## La diffusion in bulk fcc Rh
PBEsol results
remark: the same calculation in r2SCAN missed its lab check
substitutional La energy relative to the most stable La site there: 0.00 eV
excess energy of the La_Rh–V_Rh defect complex over the most favorable La state there: 0.90 eV